HgZnTe2 [P3m1] by SevenNet-l3i5 (machine-learned potential) → wavenumber of the lowest-lying optical phonon at the Brillouin zone centre (negative if imaginary) 27.34 cm^-1